r²SCAN run on α-quartz SiO2 (P3221), Ge on Si's site next to a vacancy of O, charge 0 (remark: such values missed their lab check; the frozen core may make Si's shifts 10 to 20% too large) finished: initial-state Si 2p core-level binding energy shift relative to the pristine crystal for an atom 1.9 Å from the defect center = 0.44 eV, initial-state Si 2p core-level binding energy shift relative to the pristine crystal for an atom 3.3 Å from the defect center = -0.20 eV, initial-state ΔE_B(Si 2p), defective minus perfect crystal, for a single atom 3.6 Å from the defect centre (lower signed value of 2 site types there) = -0.24 eV, initial-state Si 2p core-level shift (CLS, binding-energy scale) from pristine bulk for one atom in the shell 3.6 Å from the defect center, higher in value of the shell's 2 site classes = -0.10 eV, initial-state Si 2p core-level binding energy shift relative to the pristine crystal for an atom 4.0 Å from the defect center = 0.17 eV, initial-state Si 2p core-level binding energy shift relative to the pristine crystal for an atom 4.4 Å from the defect center = 0.24 eV
r²SCAN run on diamond cubic Si (Fd-3m), C on Si's site next to Sn on Si's site, charge 0 (remark: such values missed their lab check; one k-point can split like atoms by about 0.3 eV; the frozen core may make Si's shifts 10 to 20% too large) finished: initial-state Si 2p BE shift vs. the perfect crystal (avg. of 3 atoms, 2.5 Å from defect center) = 0.57 eV, initial-state Si 2p BE shift vs. the perfect crystal (avg. of 3 atoms, 3.2 Å from defect center) = -0.05 eV, initial-state Si 2p BE shift vs. the perfect crystal (avg. of 6 atoms, 3.9 Å from defect center) = 0.07 eV, initial-state Si 2p BE shift vs. the perfect crystal (avg. of 3 atoms, 4.6 Å from defect center) = -0.02 eV
r²SCAN run on beta-silicon nitride (P63/m), N self-interstitial, q = -3 (remark: such values missed their lab check; the frozen core may make Si's shifts 10 to 20% too large) finished: initial-state Si 2p BE shift vs. the perfect crystal (avg. of 3 atoms, 1.7 Å from defect center) = -1.36 eV, initial-state Si 2p BE shift vs. the perfect crystal (avg. of 3 atoms, 3.2 Å from defect center) = -1.19 eV, initial-state Si 2p BE shift vs. the perfect crystal (avg. of 3 atoms, 5.2 Å from defect center) = -1.77 eV
r²SCAN run on 4H-silicon carbide, N interstitial complexed with a N substitutional on C, 4H phase, q = 0, C lattice site with 4 C–Si distances of 1.88–1.90 Å (remark: such values missed their lab check; the frozen core may make Si's shifts 10 to 20% too large) finished: initial-state Si 2p core-level binding energy shift relative to the pristine crystal for an atom 2.0 Å from the defect center = -0.20 eV, initial-state Si 2p BE shift vs. the perfect crystal (avg. of 3 atoms, 2.1 Å from defect center) = -0.07 eV, initial-state Si 2p core-level binding energy shift relative to the pristine crystal for an atom 3.7 Å from the defect center = -0.01 eV
r²SCAN run on zincblende Si0.5Ge0.5, Si monovacancy complexed with a Sn substitutional on Ge, atomically ordered alloy, defect with charge q = -2 (remark: such values missed their lab check; one k-point can split like atoms by about 0.3 eV; the frozen core may make Si's shifts 10 to 20% too large) finished: initial-state Si 2p BE shift vs. the perfect crystal (avg. of 3 atoms, 2.8 Å from defect center) = -0.72 eV, initial-state Si 2p BE shift vs. the perfect crystal (avg. of 3 atoms, 4.1 Å from defect center) = -0.64 eV, initial-state Si 2p BE shift vs. the perfect crystal (avg. of 2 atoms, 4.8 Å from defect center) = -0.35 eV, initial-state Si 2p core-level binding energy shift relative to the pristine crystal for an atom 4.9 Å from the defect center = -0.40 eV
r²SCAN run on sinoite (disilicon dinitride oxide), O-on-N antisite complexed with a N-on-O antisite, q = 0 (remark: such values missed their lab check; the frozen core may make Si's shifts 10 to 20% too large) finished: initial-state Si 2p core-level binding energy shift relative to the pristine crystal for an atom 1.1 Å from the defect center = -0.40 eV, initial-state Si 2p core-level binding energy shift relative to the pristine crystal for an atom 2.2 Å from the defect center = 0.80 eV, initial-state Si 2p core-level binding energy shift relative to the pristine crystal for an atom 2.7 Å from the defect center = -1.07 eV, initial-state Si 2p core-level binding energy shift relative to the pristine crystal for an atom 3.0 Å from the defect center = 0.82 eV